DFT results

crystal & system & method & remark & avg. bond length (stretching bonds) [Å] & Cartesian force constant of the bonded pair projected onto the bond axis [eV/Å²] \\
\hline
(101) surface of α-cristobalite SiO$_2$ with 4.9 Q³ silanols/nm² & band of the symmetric C-H stretch of CH2 bonded to C and Zn (one mode per cell) at the reacting site after the step Hf-O-H* + ZnEt2 → Hf-O-ZnEt* + C2H6 (earlier: HfCl4 binds at O-H and loses Cl as HCl, then H2O replaces the grafted group's Cl with OH, releasing HCl (three times)), supercell cross-section 1.6 nm² & r2SCAN+rVV10 & the product may have lower forms & 1.096 & 29.4 \\